DFT results

1. SnCu2ZnO5 (P3m1, No. 156): DFT-LDA (remark: doubtful: it includes the strain energy of another functional's geometry) heat of formation -1.19 eV per atom
2. NiCoRuTi (F-43m, No. 216): r2SCAN meta-GGA (remark: doubtful: it includes the strain energy of another functional's geometry) heat of formation -0.21 eV per atom
3. Ni2AuPtSi4 (Pm, No. 6): r2SCAN meta-GGA (remark: doubtful: it includes the strain energy of another functional's geometry) heat of formation -0.30 eV per atom
4. InYN2 (R-3m, No. 166): DFT (PBE) heat of formation -0.72 eV per atom
5. NbScH2 (Pmmm, No. 47): DFT (PBE) heat of formation -0.31 eV per atom
6. CuZr (Cm): DFT (PBE) (remark: doubtful: it includes the strain energy of another functional's geometry) heat of formation -0.12 eV per atom
7. MgNaBO3 (C2/c, No. 15): DFT (PBE) heat of formation -2.32 eV per atom
8. Sn2HfBa3O9 (P4/mmm, No. 123): DFT (PBEsol) heat of formation -2.74 eV per atom
9. Ni3Ti4P8 (P-4m2, No. 115): SevenNet-l3i5 (machine-learned potential) heat of formation -0.85 eV per atom
10. LiNaGe2 (Imm2, No. 44): DFT (PBEsol) heat of formation 0.10 eV per atom
11. MoWTe4 (Pm, No. 6): DFT-LDA (remark: doubtful: it includes the strain energy of another functional's geometry) heat of formation -0.13 eV per atom
12. MnRuLi4O6 (C2, No. 5): PBE+U heat of formation -2.04 eV per atom